Simulation summary

[r2SCAN with semicore states] amorphous In-Ga oxide (In:Ga = 1:2), Ga atom (bonded to 4 O at 1.81 to 1.88 Å), defect-free, quenched sample 6 (remark: such values missed their lab check; a learned potential made the glass): gallium-71 quadrupolar coupling C_Q = 27.5 MHz
[r²SCAN] monoclinic HfO2 in P21/c, Nb on Hf's site next to interstitial O, in its lowest form at each charge (remark: not checked against measurements): relaxation volume for q = -2, EF at the VBM = 3.1 Å3, V_rel (q = -2, EF = CBM) = 1.4 Å3
[HSE06] wurtzite AlN in P63mc, interstitial N, net spin 1 μB at charge 0 and 0 μB at charge -1 (remark: other motions may carry the capture; such barriers missed their lab check, and real ones can be far lower): Marcus barrier for electron capture in charge state 0 = 0.52 eV
[rev-vdW-DF2] Ag(111) (clean surface), ordered monolayer of the sulfonic acid C8H18O3S (R-SO3H → RSO3* + ½ H2, R = octyl), 4.63 molecules per nm², 1 per cell (remark: this kind of calculation missed its lab check): molecular layer thickness, taken as the vertical distance from the uncoated surface's top atom to the layer's top atom, H not counted = 11.2 Å
[HSE06 at r2SCAN's lattice] ordered Hf0.5Zr0.5O2 in Pc, W-C pair (W_{Hf}–C_{O}), polar orthorhombic phase, Hf and Zr in alternate (001) planes, charge -2, at a 4-fold site of O, C1 symmetry: bond length r(C–W) in the defect centre = 1.861 Å
[r2SCAN + transition-state theory with a kT/h prefactor] dangling bond on an O bonded to a single Si, near the interface of SiO2 on Si(110), 5.7 Å into the amorphous SiO2 from interface 1, total charge 0, reaction: O-H → bare O + H on a nearby anion (remark: one path at one site in one model; not checked against measurements): base-10 logarithm of the zero-point-corrected forward rate in s⁻¹ at 125 °C = -18.0, base-10 logarithm of the zero-point-corrected forward rate in s⁻¹ at 400 °C = -5.1
[r2SCAN molecular dynamics] (111)-oriented copper with 6.1 × 10¹⁴ sulfur atoms/cm² added to its bare surface, recoil ejection of S from the surface, kick along the outward normal to the S atom, which has 3 S-Cu bonds to the surface and is outermost, 0.66 nm² cell at 0 K, one trajectory after a recoil of 4.769 eV: displacement of S along the outward surface normal after 10.08 fs = 0.51 Å, displacement of S along the outward surface normal after 23.26 fs = 1.04 Å, displacement of S along the outward surface normal after 42.09 fs = 1.56 Å, displacement of S along the outward surface normal after 67.07 fs = 2.05 Å, displacement of S along the outward surface normal after 101.04 fs = 2.55 Å
[B3LYP-D4/C-PCM with no outer waters] [Sb(O2)(OH)5]²⁻ dissolved in water, octahedral, singlet, ligand bound by 1 O; ligand, in any protonation state: peroxide: Sb–O(ligand) distance = 2.047 Å, shortest Sb–OH bond length = 2.010 Å, Sb–OH bond length (max) = 2.044 Å
[HSE06] hexagonal La2O3 in P-3m1, interstitial O next to interstitial O, charge -1, spin 1/2, about C1 symmetry, nucleus: O with 1 O at 1.44 Å and 4 La at 2.47 to 3.11 Å, part of the defect, 5.64 Å from the atom with the most spin (remark: this charge is never the stable one): ¹⁷O Fermi contact term = 0.10 MHz, anisotropic part b of the ¹⁷O hyperfine interaction (A∥ = a_iso + 2b) = -0.11 MHz, oxygen-17 quadrupole coupling constant (QCC) = -17.9 MHz, ηQ = 0.05, spin density integrated over the atom's Voronoi cell = 0.000 electrons
[HSE06] α-aluminum(III) oxide in R-3c, Tc at the Al position (Tc_{Al}), net spin 3 μB at charge +1 and 2 μB at charge 0: ΔQ in the one-dimensional configuration coordinate diagram (+1/0) = 0.92 amu^½ Å, largest single-atom relaxation between charge states +1 and 0 = 0.08 Å
[r2SCAN+rVV10//rev-vdW-DF2] reaction Rh(EtCp)(cod)* → Rh(cyclo[C(CHCH3)CHCHCHCH])(cod)* + H* on Rh(211) precovered with 1.1 (EtCp) per nm², 1.78 nm² cell, cod: 1,5-cyclooctadiene (remark: the same calculation in rev-vdW-DF2 missed its lab check on clean surfaces' barriers; the slab's lower magnetic state isn't used): apparent activation energy relative to the gas-phase reactant = -2.65 eV, difference in gas-referenced transition-state energy between the covered and clean surfaces (covered − clean) = 0.78 eV
[HSE06 at r2SCAN's lattice] 4H-SiC in P63mc, B on C's site next to O on C's site, 4H polytype, charge 0, Cs symmetry, atom: the defect's B, with 4 Si as neighbours: ωE (stiffest axis, all other atoms clamped) = 843 cm⁻¹